Calculated properties

[r²SCAN] Ti3Ni2 (P-3m1) (remark: doubtful; without LO-TO splitting): highest Γ-point phonon frequency = 264 cm⁻¹